monoclinic Sr3CoSb2O9 [C2/m] by r²SCAN+U → dE_g/dP 14.9 meV/GPa, calculated volume deformation potential of the band gap aV -2.19 eV, calculated aV (lowest direct gap) -2.17 eV, volume dependence of the magnetic moment, ∂ln m/∂ln V 0.02, bulk modulus of elasticity 147 GPa
orthorhombic Te2SeO7 [Pmn2_1] by r²SCAN+rVV10 → dE_g/dP 47.0 meV/GPa, calculated volume deformation potential of the band gap aV -1.61 eV, calculated aV (lowest direct gap) -2.39 eV, bulk modulus of elasticity 34.3 GPa
monoclinic BiRuTe [P2_1/c] by r²SCAN → dE_g/dP 6.9 meV/GPa, calculated volume deformation potential of the band gap aV -0.74 eV, calculated aV (lowest direct gap) -1.70 eV, bulk modulus of elasticity 106 GPa
triclinic C6H5N2Cl [P-1] by r²SCAN+rVV10 → dE_g/dP 85.8 meV/GPa, calculated volume deformation potential of the band gap aV -1.14 eV, calculated aV (lowest direct gap) -0.96 eV, bulk modulus of elasticity 13.2 GPa
tetragonal MgSnN2 [I-42d] by r²SCAN → dE_g/dP 30.6 meV/GPa, calculated volume deformation potential of the band gap aV -4.09 eV, calculated aV (lowest direct gap) -4.09 eV, bulk modulus of elasticity 134 GPa
maximum microcline (KAlSi3O8) by r²SCAN → dE_g/dP 52.4 meV/GPa, calculated volume deformation potential of the band gap aV -3.10 eV, calculated aV (lowest direct gap) -3.29 eV, bulk modulus of elasticity 59.2 GPa [measured: bulk modulus = 55.4 GPa (microcline, single crystal, 298 K, adiabatic)]
Mg2TiO2(BO3) [Pbam] by r²SCAN+U → dE_g/dP -14.7 meV/GPa, calculated volume deformation potential of the band gap aV 2.42 eV, calculated aV (lowest direct gap) 2.39 eV, volume dependence of the magnetic moment, ∂ln m/∂ln V 0.16, bulk modulus of elasticity 165 GPa
RbSb2O4(PO4) [C2/c] by r²SCAN → dE_g/dP 91.5 meV/GPa, calculated volume deformation potential of the band gap aV -8.06 eV, calculated aV (lowest direct gap) -8.63 eV, bulk modulus of elasticity 88.0 GPa
trigonal AgAsF6 [P-31c] by r²SCAN → dE_g/dP -33.0 meV/GPa, calculated volume deformation potential of the band gap aV 0.54 eV, calculated aV (lowest direct gap) 0.54 eV, bulk modulus of elasticity 16.3 GPa
trigonal GaSF [P3m1] by r²SCAN+rVV10 → dE_g/dP 41.1 meV/GPa, calculated volume deformation potential of the band gap aV -1.42 eV, calculated aV (lowest direct gap) -1.91 eV, bulk modulus of elasticity 34.6 GPa
h-TmFeO3 by r²SCAN+U (remark: 4f levels left out; 4f moments left out) → dE_g/dP -0.8 meV/GPa, calculated volume deformation potential of the band gap aV 0.15 eV, calculated aV (lowest direct gap) 0.33 eV, volume dependence of the magnetic moment, ∂ln m/∂ln V 0.09, bulk modulus of elasticity 180 GPa
tetragonal Ag3InGa2Se6 [I-4] by r²SCAN+rVV10 → dE_g/dP 38.8 meV/GPa, calculated volume deformation potential of the band gap aV -2.26 eV, calculated aV (lowest direct gap) -2.26 eV, bulk modulus of elasticity 58.4 GPa
triclinic C12H30O24Sm2 [P-1] by r²SCAN+rVV10 (remark: 4f levels left out) → dE_g/dP 31.6 meV/GPa, calculated volume deformation potential of the band gap aV -0.63 eV, calculated aV (lowest direct gap) -0.64 eV, bulk modulus of elasticity 20.0 GPa
monoclinic CaIn2F8 [C2/m] by r²SCAN → dE_g/dP 55.6 meV/GPa, calculated volume deformation potential of the band gap aV -5.91 eV, calculated aV (lowest direct gap) -5.67 eV, bulk modulus of elasticity 106 GPa
monoclinic Lu2MoO6 [C2/c] by r²SCAN → dE_g/dP -29.2 meV/GPa, calculated volume deformation potential of the band gap aV 3.99 eV, calculated aV (lowest direct gap) 4.04 eV, bulk modulus of elasticity 137 GPa
tetragonal CaMoO4 [I4_1/amd] by r²SCAN → dE_g/dP -0.6 meV/GPa, calculated volume deformation potential of the band gap aV 0.05 eV, calculated aV (lowest direct gap) 0.05 eV, bulk modulus of elasticity 79.7 GPa [measured: CaMoO4 (powellite, I41/a): bulk modulus = 81 GPa (single crystal, 298 K, adiabatic)]
MgMnSe2 [Pna21] by r²SCAN+rVV10 → dE_g/dP 57.7 meV/GPa, calculated volume deformation potential of the band gap aV -3.04 eV, calculated aV (lowest direct gap) -3.28 eV, volume dependence of the magnetic moment, ∂ln m/∂ln V 0.17, bulk modulus of elasticity 52.7 GPa
hexagonal Na3SmMn3O3(AsO4)3 [P6_3/m] by r²SCAN+U (remark: 4f levels left out; 4f moments left out) → dE_g/dP 2.3 meV/GPa, calculated volume deformation potential of the band gap aV -0.19 eV, calculated aV (lowest direct gap) 0.11 eV, volume dependence of the magnetic moment, ∂ln m/∂ln V 0.12, bulk modulus of elasticity 84.2 GPa
cubic K9Fe2S7 [P2_13] by r²SCAN+rVV10 → dE_g/dP 4.2 meV/GPa, calculated volume deformation potential of the band gap aV -0.11 eV, calculated aV (lowest direct gap) -0.12 eV, volume dependence of the magnetic moment, ∂ln m/∂ln V 0.05, bulk modulus of elasticity 25.6 GPa
rhombohedral CdAl4P4Se [R3m] by r²SCAN → dE_g/dP -30.3 meV/GPa, calculated volume deformation potential of the band gap aV 2.47 eV, bulk modulus of elasticity 81.6 GPa
Ba2GeSi3O10 [P21] by r²SCAN → dE_g/dP 53.6 meV/GPa, calculated volume deformation potential of the band gap aV -2.88 eV, calculated aV (lowest direct gap) -2.50 eV, bulk modulus of elasticity 53.7 GPa
monoclinic In2AlAsSe3 [Cm] by r²SCAN+rVV10 → dE_g/dP 84.4 meV/GPa, calculated volume deformation potential of the band gap aV -3.16 eV, calculated aV (lowest direct gap) -2.84 eV, bulk modulus of elasticity 37.5 GPa
Mn5(HPO4)2(PO4)2·4H2O [C2/c] by r²SCAN+U → dE_g/dP 15.0 meV/GPa, calculated volume deformation potential of the band gap aV -1.22 eV, calculated aV (lowest direct gap) -1.44 eV, volume dependence of the magnetic moment, ∂ln m/∂ln V 0.05, bulk modulus of elasticity 81.5 GPa
tetragonal MgCrSi4O10 [P4/ncc] by r²SCAN+U → dE_g/dP -10.6 meV/GPa, calculated volume deformation potential of the band gap aV 1.25 eV, calculated aV (lowest direct gap) 1.28 eV, volume dependence of the magnetic moment, ∂ln m/∂ln V 0.06, bulk modulus of elasticity 118 GPa
orthorhombic BaAg2SiTe2Se2 [Fmm2] by r²SCAN+rVV10 → dE_g/dP -30.3 meV/GPa, calculated volume deformation potential of the band gap aV 1.12 eV, calculated aV (lowest direct gap) 3.75 eV, bulk modulus of elasticity 36.8 GPa
orthorhombic Sr4BiSbO [Cmcm] by r²SCAN+rVV10 → dE_g/dP -31.9 meV/GPa, calculated volume deformation potential of the band gap aV 1.40 eV, calculated aV (lowest direct gap) 1.47 eV, bulk modulus of elasticity 43.8 GPa
orthorhombic LaCuSnS3 [Pnma] by r²SCAN → dE_g/dP -0.5 meV/GPa, calculated volume deformation potential of the band gap aV 0.03 eV, calculated aV (lowest direct gap) 0.03 eV, bulk modulus of elasticity 55.4 GPa
orthorhombic perovskite FeTiO3 by r²SCAN+U → dE_g/dP -4.5 meV/GPa, calculated volume deformation potential of the band gap aV 0.98 eV, calculated aV (lowest direct gap) 0.84 eV, volume dependence of the magnetic moment, ∂ln m/∂ln V 0.08, bulk modulus of elasticity 216 GPa [measured: FeTiO3 (ilmenite, R-3): bulk modulus = 177 GPa (K' fixed at 4, high-pressure X-ray diffraction)]
InGaBr4 [P2/c] by r²SCAN+rVV10 → dE_g/dP -240 meV/GPa, calculated volume deformation potential of the band gap aV 2.93 eV, calculated aV (lowest direct gap) 2.76 eV, bulk modulus of elasticity 12.2 GPa
monoclinic AgSbAsO6 [C2/c] by r²SCAN → dE_g/dP -9.4 meV/GPa, calculated volume deformation potential of the band gap aV 0.92 eV, calculated aV (lowest direct gap) 0.26 eV, volume dependence of the magnetic moment, ∂ln m/∂ln V -0.09, bulk modulus of elasticity 98.3 GPa
tetragonal ordered Mg0.5Hg0.25Zn0.25S [I-42m] by r²SCAN → dE_g/dP 50.9 meV/GPa, calculated volume deformation potential of the band gap aV -3.23 eV, calculated aV (lowest direct gap) -3.23 eV, bulk modulus of elasticity 63.5 GPa
monoclinic Cu3GaAl2Se6 [C2] by r²SCAN → dE_g/dP 69.9 meV/GPa, calculated volume deformation potential of the band gap aV -4.99 eV, calculated aV (lowest direct gap) -4.99 eV, bulk modulus of elasticity 71.3 GPa